Calculated properties

Calculations on MoReS₂Se₂ (P2₁/m) with PBE+D3(BJ) yield a lattice constant a of 5.536 Å, a lattice constant b of 3.171 Å, a lattice constant c of 12.54 Å, a density of 7.606 g/cm³, a mean distance to the nearest neighbour of 2.427 Å and a β of the conventional cell of 90.50 °. Calculations on a freestanding sheet of CrSiTe₃ (chromium silicon telluride) with LDA yield a largest spin moment on one atom of 3.104 μB. Calculations on a (100) slab of HfO₂ (hafnia) (C2/m) (12.6 Å thick layer) with PBE yield an electron affinity of 2.16 eV. Experimentally, HfO2 (phase not stated) has an electron affinity of 2.7 eV. Calculations on P_Si (site 4 of 13) in Ge₃Si₁₃ (P1) (1 out of 26) with r²SCAN yield a lattice constant a of 3.874 Å, a lattice constant b of 6.706 Å, a lattice constant c of 12.79 Å, a mean distance from the doped site to its 4 nearest neighbours of 2.375 Å and a change in volume per atom of -0.557 %. Calculations on LaSc₃Ge₄Si₄ (C222) with PBE (remark: doubtful: the cell and its end members may not have kept one structure) yield an energy of mixing from LaGeSi and ScGeSi in the I-4m2 structure of 24.22 meV/atom. Calculations on Zn₆SeSTe₄ (C222) with HSE06@PBE yield a theoretical band gap of 1.77 eV. Calculations on the (11-20) surface of KO3Cl phase II (R3m) (8.6 Å film) with r²SCAN+D3(BJ) yield an electron affinity of 0.90 eV. With MACE-MPA-0 (machine-learned potential), we obtain for the (110) surface of zinc-blende GaP (F-43m) (15.4 Å film) a surface energy of 0.74 J/m². When it is measured, the surface energy is 1.9 J/m² (zinc-blende, (110) face). Calculations on NaH (Fm-3m) with PBEsol yield a theoretical band gap of 3.60 eV. Calculations on the Cd₃S₂Se (112̄0) surface (P3m1) (8.5 Å thick layer) with PBEsol yield an electron affinity of 4.44 eV. With PBE, we obtain for the (11-20) surface of Sc3AlN4 (R-3m) (6.3 Å film) a surface energy of 2.34 J/m². With LDA, we obtain for neutral Oᵢ in MoN (molybdenum mononitride) (P6₃/mmc) (Mo-rich chemical potentials, 32 atoms per supercell, biaxial ε∥ = -0.8% in (0001)) (remark: doubtful: it includes the strain energy of another functional's geometry) a formation energy of 2.49 eV. With PBE, we obtain for the (110) surface of B2 CoGa (Pm-3m) (10.2 Å film) a surface energy of 1.41 J/m². Calculations on Bi5SbSe4Te5 (P3m1) with MACE-MPA-0+D3(BJ) (machine-learned potential) yield an elastic constant C44 of 20.73 GPa and a Poisson's ratio (Hill average) of 0.300. Calculations on a neutral Na interstitial in NaCuO2 (Cmcm) (32-atom cell, from the pure elements) with SevenNet-0 (machine-learned potential) yield a formation energy of -1.58 eV. Calculations on a freestanding sheet of CdCl2-type cobalt(II) chloride (layer count 4) with LDA yield a work function of 6.39 eV. With LDA, we obtain for a freestanding sheet of TaWSe₄ (Pmmn) (1 layer thick) a density of states within about 0.2 eV of the Fermi level of 0.581 states/eV per atom. Calculations on NaLiAl₂Si₄O₁₂ (C2) with PBEsol yield an electron effective mass of 0.44 electron masses. With PBEsol, we obtain for neutral Vac_Ru in RuB₂ (ruthenium diboride) (Pmmn) (Ru-rich environment, 24 atoms per supercell) a formation energy of 4.33 eV. With PBE, we obtain for GaAl₅Sb₃As₃ (Pm) a hole mass (harmonic mean over directions) of 0.170 m_e. Calculations on a freestanding sheet of HfZrS₃Te (Cm) (1 layer thick) with LDA (remark: doubtful) yield a work function of 5.31 eV. With PBE, we obtain for AlGaN₂ (P3m1) a lattice constant a of 3.172 Å and a lattice constant c of 5.143 Å. With rev-vdW-DF2, we obtain for Bi₂Sb₂Se₃Te₃ (Cm) a theoretical widest gap near the Fermi level of 0.278 eV and a theoretical gap between filled and empty levels of 0.278 eV. With r²SCAN+SOC, we obtain for neutral Vac_W in W₂B (ditungsten boride) (I4/mcm) (24-site supercell) a density of states within about 0.4 eV of the Fermi level of 0.439 states/eV per atom.